With r²SCAN on HSE06 geometries, we obtain for a Mg atom occupying a Si lattice site adjacent to a Mg atom occupying a Si lattice site in 4H-carborundum (P63mc, No. 186) (4H polytype, charge +1, spin 5/2, on the hexagonal site of Si and the quasi-cubic site of Si, about Cs symmetry, nucleus: C with 3 Si at 1.84 to 1.85 Å and 1 Mg at 2.11 Å, 3.26 Å from the atom with the most spin) (remark: in a test radical the isotropic part was over 25% off the all-electron value) a ¹³C isotropic hyperfine parameter a_iso of 9.65 MHz and a dipolar ¹³C hyperfine coupling constant T (A∥ = a_iso + 2T) of 5.20 MHz.
With r²SCAN on HSE06 geometries, we obtain for an O vacancy in zircon-type ZrSiO4 (charge +1, spin 1/2, about Cs symmetry, nucleus: O with 1 Si at 1.66 Å and 2 Zr at 2.16 to 2.27 Å, 3.92 Å from the atom with the most spin) (remark: this charge is never the stable one; in a test radical the isotropic part was over 25% off the all-electron value) a Fermi contact hyperfine coupling a_iso of ¹⁷O of -7.57 MHz and a ¹⁷O anisotropic HFCC A_aniso (A∥ = A_iso + 2A_aniso) of -1.62 MHz.
With r²SCAN on HSE06 geometries, we obtain for Li on Al's site next to Mg on Al's site in wurtzite AlN (P63mc) (charge -1, spin 1, about Cs symmetry, nucleus: Mg with 4 N at 2.01 to 2.05 Å, part of the defect, 2.02 Å from the atom with the most spin) a CQ(²⁵Mg) of 5.81 MHz and a Voronoi spin population of the atom of 0.002 electrons.
With r2SCAN meta-GGA, we obtain for an O atom (bonded to 4 In; 3.75 Å from the defect) at an O vacancy holding two H (charge 0; as two H on metals; the missing O was bonded to 2 In and 1 Zn; nearest metals Zn at 2.0 Å, In at 2.2 Å, In at 2.5 Å, Zn at 2.7 Å and In at 3.5 Å) in amorphous oxide of In and Zn in the atomic ratio 5:1 (remark: such values missed their lab check; a learned potential made the glass; includes a lasting rearrangement of the glass; the sign means little, as η is near 1) a ¹⁷O quadrupole coupling C_Q (eQV_zz/h) of 2.51 MHz and a quadrupolar asymmetry of 0.95.
Calculations on C11b WSi2 with Al substituted on W sites at the (103)[010] symmetric tilt grain boundary (1 solute atom per 1.00 nm²) with GGA-PBEsol (remark: not checked against measurements) yield a segregation energy at the most stable site, relative to a substitutional site in bulk WSi2 (negative = favorable segregation) of -0.88 eV.
With GGA-PBEsol, we obtain for Tm-doped antipolar orthorhombic Pbca HfO2 with 12.5% Tm on the cation sites and 3.12% charge-compensating O vacancies on the O sites (cell and ions relaxed to zero stress, single Hf28Tm4O62 SQS cell) (remark: not checked against measurements; 4f levels left out) a computed electronic band gap (counting any defect levels) of 3.9 eV.
Calculations on C on O's site with added H near the interface of amorphous Al2O3 on amorphous InGaZn4O7 (1.9 Å into the amorphous InGaZn4O7 from interface 1) with HSE06 hybrid DFT (remark: one site in one model; includes a wider rearrangement of the stack; an unsure charge correction; the passivant doesn't stay bonded at the defect; not checked against measurements) yield an E_bind of H (isolated-atom reference, positive = stable against loss of the atom), EF at the amorphous InGaZn4O7 VBM of 4.89 eV and a binding energy Eb referenced to an isolated H atom, positive for a bound state, for the Fermi level at the middle of the amorphous InGaZn4O7 band gap of 3.65 eV.
Calculations on a Ga atom (bonded to 4 O; 3.96 Å from the defect) at an O vacancy holding two H (charge +2; as one H on metal and a hydroxyl; the missing O was bonded to 2 Ga and 1 Zn; nearest metals Ga at 1.8 Å, Ga at 2.1 Å, Zn at 2.5 Å, Ga at 2.9 Å and Ga at 3.1 Å) in amorphous oxide of Ga and Zn in the atomic ratio 5:1 with HSE06 on r²SCAN geometries (remark: such values missed their lab check; a learned potential made the glass) yield a ⁷¹Ga quadrupolar coupling constant C_Q of 10.6 MHz.
Calculations on the F-43m ZnTe host with bromine incorporated at 1.56% of the tellurium lattice positions (2.8×10²⁰ cm⁻³) (non-SOC calculation, ordered array of charge-neutral dopants, undoped r2SCAN+rVV10 cell parameters) with r2SCAN meta-GGA (remark: not checked against measurements) yield a doped-to-undoped band velocity ratio at the Fermi surface, corrected for supercell band folding of 0.99, a spectral weight of the unfolded band at the Fermi surface of 97 %, a Br character of the band at the Fermi surface of 1.1 % and a fraction of the band on the replaced host atom prior to doping, at the Fermi surface of 0.7 %.
With harmonic transition-state theory on RPBE//rev-vdW-DF2, we obtain for HCOOH* dissociating to HCO* + OH* on Rh(111) carrying 1.9 preadsorbed (Cp) per square nanometre (lateral cell area: 1.57 nm²) a common logarithm of the rate constant of the back reaction in s⁻¹ per site, at 300 °C and unit coverages of 8.2.
Calculations on a free-standing (101) film of 8 cation layers cut from polar orthorhombic (Pca21) HfO2 (polar axis c, at -1.5% biaxial strain, bare) with r²SCAN+rVV10 (remark: this method missed its lab check; it may have no barrier to the lower form; only metastable) yield a percent change in the distance between cation planes 7 and 8 with respect to the bulk (counting from the positively polarized surface) of -9.8 %.
With r²SCAN molecular dynamics, we obtain for one impact of a neutral 5 eV O atom on rearranged form of amorphous Si3N4 with F and NH (incident along the normal, aimed at a point 0.1 Å from the highest Si atom, on a line that passes 0.69 Å from F 0.6 Å above the top and 0.10 Å from Si 0.8 Å below the top, slab at 0 K, at the moment of the greatest force on the projectile) (remark: the total energy wasn't well conserved; one trajectory, not a mean; a learned potential made the glass) an Ek(projectile) of 0.95 eV.